Computed values

Task: estimate the r²SCAN result for rhombohedral KBaBr3 [R-3].
Answer: calculated band gap 5.2 eV

Task: estimate the r²SCAN result for the (211) facet of tetragonal LiY2TlO [P4/mmm].
Answer: work function 3.1 eV